Calculated properties

compound, space group, case, method, remark, result
Sr3Pd7In2, R-3m, "Na substituting for Sr (20-fold site), 1 in 12", rMS-RPBEl, -, density of electronic states g(E) within roughly 0.4 eV on either side of the Fermi level 0.423 states/eV per atom
Mg5PdAl, P4/mmm, "Cu substituting for Mg (14-fold site), 1 in 20", HSE, -, substitution energy 0.31 eV
Y4HfTiIr2Si4, I-42m, -, GGA-PBEsol, doubtful, net magnetization 0.09 μ_B/atom
TaRu(100), "Cmmm, no. 65", 12.2 Å thick film, HSE, doubtful: it includes the strain energy of another functional's geometry, γ_surf 3.27 J m⁻²
ZrSn4S7Se3, "P3m1, no. 156", "I-for-Se substitution (site 1 of 3), 1/9 substitution", r2SCAN+D3(BJ), "doubtful: the moment doesn't fit the electron count, so bands are partly filled on this k-mesh", total spin magnetic moment of the cell 0.600 μB; largest local magnetic moment (spin contribution) 0.048 μB
Y2Ni3, Cmce, "(110) surface, 4.4 Å film", r²SCAN, -, density of electronic states g(E) within roughly 0.2 eV on either side of the Fermi level 0.691 states/eV per atom
Ta4NbW, P4/mmm, "(110) surface, 9.2 Å film", HISS+SOC, doubtful: it includes the strain energy of another functional's geometry, γ_surf 2.84 J m⁻²
Sc2ZrPd, "P4/mmm, no. 123", "neutral Sc-on-Zr antisite defect, supercell size: 32 atoms", r²SCAN, -, density of electronic states g(E) within roughly 0.4 eV on either side of the Fermi level 1.026 states/eV per atom
Nb4Pt, "Fmmm, no. 69", -, GGA-PBEsol, -, Debye temperature from elastic constants 301.1 K
Nb2WSe4S2, Cm, -, GFN1-xTB (tight binding), doubtful: it includes the strain energy of another functional's geometry, mixing energy relative to Nb2WSe6 and Nb2WS6 in the C2/m structure -37.05 meV per atom
HfZrSnSe6, -, "Ta-for-Zr substitution in a sheet, 1/4 substitution", HSE, doubtful, calculated largest spacing between adjacent energy levels near the Fermi level 0.663 eV
ScHfIrPd, F-43m, "(110) surface, 9.2 Å film", GGA-PBEsol, doubtful, density of electronic states g(E) within roughly 0.2 eV on either side of the Fermi level 0.620 states/eV per atom